Simulation summary

According to DFT (r2SCAN), HfTa<sub>2</sub>C<sub>2</sub> in R-3m has a volume of 13.3 Å³ per atom.